First-principles data

formula; system; theory; remark; C_Q (e²qQ/h) of ⁷¹Ga [MHz]; asymmetry parameter of the nuclear quadrupole interaction
InGaZnO4 quenched into the amorphous state at 270 K ps⁻¹; "Ga atom (bonded to 4 O; 3.94 Å from the defect) at interstitial H (charge -1; as H on metal; nearest metals In at 1.8 Å, Zn at 2.0 Å, Zn at 2.5 Å, Ga at 3.2 Å and Zn at 3.2 Å)"; r2SCAN meta-GGA; "such values missed their lab check; a learned potential made the glass; usually not the lowest form at this charge; includes a lasting rearrangement of the glass"; 18.4; 0.63